First-principles data

HSE06 predicts that a sheet of CuZn2I6 (remark: doubtful: this k-mesh is coarse for a metal) has a work function φ of 5.75 eV.
SevenNet-0 (machine-learned potential) gives monoclinic CrOPdSe in Pm, No. 6 (+0.8% uniaxial strain parallel to [001]) a volume of 15.3 Å³/atom.